Computed values

[r2SCAN meta-GGA] hexagonal Ta3Sb2S6 (space group No. 193): avg. Im ε_inter for λ from 800 to 2500 nm = 7.7